formula  system  theory  remark  E_TS(covered) − E_TS(clean), both relative to the gas phase [eV]
the reaction TiBr4* → TiBr3* + Br* on Al-terminated γ-TiAl(110) precovered with 6.6 C2H5 per nm²  1.37 nm² cell  RPBE//rev-vdW-DF2  the barrier may be too high, as the path starts above the reactants' lowest state; the surface itself rearranges; may include the slab's own magnetism; the layer rearranges into a higher form than its reference, and a lower one may exist; may include a further rebuilding of the surface; it binds differently on the clean surface  4.10
dissociation of adsorbed HCOOH to adsorbed HCOO and H on Ru(0001) with 2.5 preadsorbed acetylacetonate ligands per nm²  1.59 nm² cell, acac: acetylacetonate  r2SCAN+rVV10//rev-vdW-DF2  the same calculation in rev-vdW-DF2 missed its lab check on clean surfaces' barriers; the clean surface's cell may differ in width  0.29
reaction MoH2Cp2* → MoHCp2* + H* on Mo(110) precovered with 4.6 H per nm²  cell cross-section 1.75 nm^2  r2SCAN+rVV10//rev-vdW-DF2  the same calculation in rev-vdW-DF2 missed its lab check on clean surfaces' barriers  0.13
elementary step MoCl4* → MoCl3* + Cl* on Mo3Si(110) (Si termination) with CH3 pre-adsorbed at 7.4 per nm²  cell cross-section 1.35 nm^2  rev-vdW-DF2  this method missed its lab check on clean surfaces' barriers; the layer has a lower arrangement that the search missed; the layer rearranges into a higher form than its reference, and a lower one may exist; it binds differently on the clean surface  3.82
decomposition of adsorbed SiHCl3 to adsorbed SiCl3 and adsorbed H on silicon-terminated C54 TiSi2(111) with 8.8 preadsorbed bromine atoms per square nanometer  cell cross-section 1.36 nm^2  RPBE//rev-vdW-DF2  the layer has a lower arrangement that the search missed; the surface itself rearranges; the search may have missed a lower arrangement of the layer; may include a further rebuilding of the surface; the layer is metastable; the clean surface's value is doubtful  1.96
Si2H6* → SiH3SiH2* + H* step on PtSi(011) with Si termination, axes b < a < c, and 6.3 Cl per nm² preadsorbed  cell cross-section 1.58 nm^2  r2SCAN+rVV10//rev-vdW-DF2  the same calculation in rev-vdW-DF2 missed its lab check on clean surfaces' barriers; the clean surface was searched harder than the layer; it binds differently on the clean surface  0.42
cleavage of CH3CH2I* into C2H5* and I* on the (111) face of rhodium predosed with 2.5 Me-amd per square nanometre  1.57 nm² cell, Me-amd: N,N'-dimethylacetamidinate  optB88-vdW//rev-vdW-DF2  the same calculation in rev-vdW-DF2 missed its lab check on clean surfaces' barriers; the clean surface's cell may differ in width  0.21
the reaction Ir(hfac)(CO)2* → Ir(hfac)(CO)* + CO* on Ir(111) precovered with 7.4 Si per nm²  1.61 nm² cell, hfac: hexafluoroacetylacetonate  rev-vdW-DF2  this method missed its lab check on clean surfaces' barriers; the barrier may be too high, as the path starts above the reactants' lowest state; it binds differently on the clean surface  0.91
the reaction SiH3CH3* → CH3* + SiH3* on Si-terminated NbSi2(10-12) precovered with 7.8 CH3O per nm²  1.53 nm² cell  RPBE//rev-vdW-DF2  the surface itself rearranges; the layer rearranges into a higher form than its reference, and a lower one may exist; the clean surface was searched harder than the layer; only an estimate, as no saddle converged; it binds differently on the clean surface  2.46
the reaction SiCl4* → SiCl3* + Cl* on Ni/Si-terminated NiSi(111) precovered with 0.6 iPr-dad per nm²  1.54 nm² cell, iPr-dad: 1,4-diisopropyl-1,4-diazabutadiene  RPBE//rev-vdW-DF2  the saddle is mainly another motion than the bond's breaking; the clean surface's cell may differ in width  -0.09
adsorbed CoCl2 reacting with adsorbed H to give adsorbed CoCl plus adsorbed HCl on the Si-terminated (111) surface of CoSi2 precovered with 10.8 H per nm²  cell cross-section 1.12 nm^2  rev-vdW-DF2  this method missed its lab check on clean surfaces' barriers; the layer rearranges into a higher form than its reference, and a lower one may exist; the clean surface's value is doubtful; the barrier may be too low, as DFT didn't follow the whole path  0.47
reaction Al(CH3CH(CH2)CH3)3* → Al(CH3CH(CH2)CH3)2* + CH3CH(CH2)CH3* on Al/Sc-terminated Al3Sc(111) precovered with 2.0 acac per nm²  2.03 nm² cell, acac: acetylacetonate  RPBE//rev-vdW-DF2  the layer rearranges into a higher form than its reference, and a lower one may exist; it binds differently on the clean surface; the top lies below the separated reactants or products  1.18